DFT results

Compound	Symmetry	Case	experimental value	Theory	Result
corundum-type V2O3	R-3c	(10-14) surface	V2O3 (R-3c): work function 4.9 eV (photoemission spectroscopy)	r2SCAN	work function 4.15 eV
Zr₂CH₂	#164	-	-	r2SCAN	formation enthalpy -0.91 eV/atom